Calculated properties

monoclinic Zr-Au-Ag compound ZrAu6Ag [No. 12], v_Au^{0} (next to 2 Ag, 8 Au and 2 Zr), 32-atom cell, chemical potentials of the pure elements; PBEsol; formation energy E_f: 1.22 eV
cubic Cs2I6Po (111) surface [No. 225], film 6.8 angstroms in thickness; LAK; electron affinity χ: 3.72 eV
wurtzite-stannite Cu2MgS4Si, Cr_Cu, 1 of 8 replaced; r2SCAN; ΔE_sub: 0.39 eV
tetragonal Mg-In-Ga compound MgIn2Ga2 (100) surface [No. 127], film 3.6 angstroms in thickness; WC (remark: doubtful: it includes the strain energy of another functional's geometry); surface formation energy: 0.76 J/m2
TiWO3 [C2/m]; r2SCAN; E_f: -2.33 eV per atom
orthorhombic CdSSeZn (100) surface [No. 31], film 14.2 angstroms in thickness; HSE06; ionization potential (IP): 6.46 eV
rhombohedral tantalum niobium carbide Ta3NbC4 [No. 166]; PBEsol; density of states N(E) averaged over approximately EF ± 0.4 eV: 0.322 states/eV per atom; isotropic shear modulus μ (Hill approximation): 224.0 GPa; isotropic Young's modulus in the Voigt–Reuss–Hill (VRH) scheme: 550.6 GPa; elastic modulus C11: 620.6 GPa; elastic modulus C12: 175.5 GPa; elastic modulus C13: 220.8 GPa
monoclinic cesium magnesium indium arsenide CsMgInAs2 [No. 12]; PBEsol (remark: doubtful); hole effective mass mh* harmonically averaged over directions: 0.555 m_e
A15 AlMo3; PBEsol; density of states N(E) averaged over approximately EF ± 0.4 eV: 0.437 states/eV per atom
trigonal platinum bismuth telluride Pt2BiTe3 [No. 164], In_Bi, 1 of 6 replaced; PBEsol; density of states N(E) averaged over approximately EF ± 0.4 eV: 0.414 states/eV per atom
monoclinic C3GeSi [No. 8], Ge_Si^{0}, 50-atom cell, chemical potentials of the pure elements; r2SCAN; formation energy E_f: 1.44 eV
tetragonal sodium silver gallium telluride NaAgGa2Te4 [No. 82]; r2SCAN; isotropic shear modulus μ (Hill approximation): 9.77 GPa; isotropic Young's modulus in the Voigt–Reuss–Hill (VRH) scheme: 26.88 GPa; Γ-point frequency of the computational cell's topmost phonon branch: 208.5 cm⁻¹; Poisson's ratio from the Hill-averaged bulk and shear moduli: 0.376; longitudinal sound velocity vl (polycrystalline): 3.126 km s⁻¹; transverse acoustic velocity vT in polycrystalline form: 1.395 km s⁻¹
Ca-Y-Ir compound CaYIr, (110) film, thickness ~7 Å, Mg replacing the outermost Ca atoms; N12-SX (remark: doubtful: this k-mesh is coarse for a metal); work function: 3.24 eV
monoclinic Sc-Pd-Au compound Sc2Pd5Au5 [No. 12]; rev-vdW-DF2; density of states N(E) averaged over approximately EF ± 0.4 eV: 0.330 states/eV per atom
orthorhombic GaIn3P3Sb [No. 38]; r2SCAN; volume: 26.5 Å³/atom
tetragonal magnesium scandium selenide MgSc2Se4 [No. 111]; HSE06; E_f: -1.57 eV per atom